Calculated properties

* alpha-AlBO₄Pb: rev-vdW-DF2 elastic modulus C33 152 GPa, elastic modulus C44 88.6 GPa, elastic modulus C66 55.4 GPa
* KDP-type AsH₆NO₄: vdW-DF2 theoretical minimum direct band gap 3.72 eV
* C15b Ni₅Zr: LDA magnetic moment 0.00 μB/atom
* CsLiSO4 (space group Pnma): PBE0 theoretical band gap Eg 7.75 eV